Calculated properties

compound  symmetry  system  method  workfunction [eV]
CeRh2Si  Cmcm  (010) surface  DFT (r2SCAN)  3.76
rhombohedral Al9Ba5  R-3m  (0001) surface plane  DFT (r2SCAN)  2.18
cubic AuIrTi6  Pm-3  (111) surface plane  DFT (r2SCAN)  3.49
rhombohedral P3Y4  R-3m  (0001) surface plane  DFT (r2SCAN)  3.98